DFT results

formula & space group & case & measured & theory & remark & result \\
\hline
Sn$_{2}$SbTaO$_{6}$ & Pmm2 & - & - & SevenNet-0 (machine-learned potential) & - & atomic volume 16.5 Å3/atom \\
HgPCl & Cm & using the HgPBr cell parameters & - & PBE+D3(BJ) & - & mean nearest-neighbour distance 2.269 Å; average distance from the Cl site to the atoms in its nearest-neighbour shell 2.130 Å \\
ZnSnO$_{3}$ & R3c & biaxial ε$_{∥}$ = +1%, (0001) plane & - & DFT-PBE & doubtful & harmonic average of the effective mass of holes over crystal directions 2.988 m_e \\
cubic CoSe$_{2}$ & Pa-3 & +2% uniaxial deformation along [111], cell otherwise fixed & - & PET-MAD-S 1.6 (machine-learned potential) & - & total energy per atom referenced to zero strain 3.410 meV atom⁻¹; uniaxial stress σ (positive in tension) 3.282 GPa \\
Cs$_{4}$PF & Pmn2$_{1}$ & biaxial ε$_{∥}$ = +3%, (001) plane & - & MACE-MPA-0 (machine-learned potential) & doubtful: it relaxed to a cell whose proportions differ from the given one's by over 8% & total energy per atom referenced to zero strain 7.966 meV atom⁻¹; average in-plane stress (tensile positive) 0.763 GPa \\
ZrTaC$_{2}$ & Pmm2 & biaxial ε$_{∥}$ = -1.5%, (001) plane & - & LAK & - & density of states within about 0.4 eV of the Fermi energy 0.244 states/eV per atom \\
In$_{3}$AlP$_{2}$As$_{2}$ & Cm & +2% biaxial (001) strain at constant perpendicular cell length & - & HSE06@PBE & - & calculated min. direct gap 1.032 eV \\
ordered Sn$_{0.125}$Si$_{0.875}$ & P-43m & - & - & GFN1-xTB (tight binding) & - & calculated band gap 0.00 eV \\
B2 RbCl & - & - & RbCl (NaCl structure, Fm-3m): static permittivity 4.9 (300 K, 500 Hz to 20 MHz) & DFT-PBE & - & ε(0) 9.3 \\
ordered Hf$_{0.5}$Ti$_{0.5}$O$_{2}$ & C2/m & biaxial ε$_{∥}$ = +0.8%, (001) plane & - & rev-vdW-DF2 & - & electron effective mass m* 0.85 m_e \\
LuScSi$_{2}$O$_{7}$ & C2/m & C2 ordering, 67% unlike pairs & - & DFT-PBEsol & - & electron effective mass m* 2.19 m_e \\
ordered ZnS$_{0.5}$Se$_{0.5}$ & P3m1 & biaxial ε$_{∥}$ = +2%, (0001) plane & - & Stillinger-Weber (force field) & - & total energy per atom referenced to zero strain 6.955 meV atom⁻¹; average in-plane stress (tensile positive) 2.576 GPa \\
L12 Ni$_{3}$Fe & - & - & saturation moment per atom 1.2 μB (Cu3Au type, 0 K, ordered state) & DFT-PBE & - & net magnetic moment μ 1.21 μ_B/atom \\
MnBr2 & C2/m & +0.8% biaxial strain in the (001) plane & unstrained MnBr2 (CdI2 type, P-3m1): ordered moment 5 μB (for Mn) & DFT (LDA) & - & maximum local spin moment 4.744 Bohr magnetons \\
KCoF$_{3}$ & P4/mmm & uniaxial strain ε = -2% along [100] & - & HSEsol & - & net magnetic moment μ 0.00 μ_B/atom \\
KLiSnN2 & P-4m2 & - & - & PET-OMat-S (machine-learned potential) & - & formation energy per atom -0.10 eV atom⁻¹ \\
Sr$_{2}$TiSnO$_{6}$ & I4/m & - & - & rigid-ion Morse (force field) & doubtful: this method may have relaxed the cell to another structure than the given one; without LO-TO splitting & top zone-centre optical mode 873 1/cm \\
TiC & P63mc & - & TiC (NaCl type, Fm-3m): formation enthalpy -185 kJ/mol, or -0.959 eV/atom (298 K) & DFT-PBEsol & - & formation energy per atom -0.49 eV atom⁻¹ \\
In$_{2}$PN & P-4m2 & - & - & LAK & - & atomic volume 21.0 Å3/atom \\
PbSiCSn & R3m & using the GeSiCSn cell parameters & - & rev-vdW-DF2 & - & density of states within about 0.2 eV of the Fermi energy 0.327 states/eV per atom \\
TaWCN & P3m1 & - & - & DFT (LDA) & - & formation energy per atom -0.63 eV atom⁻¹ \\
AuAgPb$_{3}$ & C2 & uniaxial strain ε = -4.5% along [001] & - & DFT-PBEsol & doubtful & total energy per atom referenced to zero strain 1.641 meV atom⁻¹ \\
ordered W$_{0.125}$Mo$_{0.875}$N & Cm & biaxial ε$_{∥}$ = +1.5%, (010) plane & - & DFT-PBE & - & atomic volume 10.4 Å3/atom \\
In6AlAs7 & I-4m2 & on the lattice of In6AlP7 & - & DFT (LDA) & - & mean nearest-neighbour distance 2.491 Å; ⟨d⟩ from the As site to its 4 NNs 2.501 Å \\
stannite-type Cu$_{2}$ZnSiTe$_{4}$ & - & - & - & DFT-PBEsol & - & formation energy per atom -0.11 eV atom⁻¹ \\
LaBaPI$_{2}$ & P-6m2 & at a pressure of 6 GPa & - & PBE0 & - & calculated min. direct gap 1.641 eV \\
B2 HfRu & Pm-3m & - & - & DFT-PBEsol & without LO-TO splitting & top zone-centre optical mode 172 1/cm \\
LiSbTe$_{2}$ & P-3m1 & - & - & DFT-PBEsol & - & atomic volume 27.4 Å3/atom \\
TiNbAl$_{6}$ & P4/mmm & - & - & DFT-PBEsol & - & lowest optical-branch frequency at the BZ center (negative for an imaginary mode) 158.7 1/cm \\
ordered Si$_{0.5}$Ge$_{2.5}$N$_{4}$ & Pm & biaxial ε$_{∥}$ = +1.5%, (001) plane & - & HSE06@PBE & - & calculated min. direct gap 3.947 eV \\
SrZrO$_{2}$S & P4/mmm & - & - & DFT-PBE & - & calculated band gap 1.94 eV \\
ScBiSe$_{2}$Te & R3m & - & - & optB88-vdW & - & electron effective mass m* 0.60 m_e \\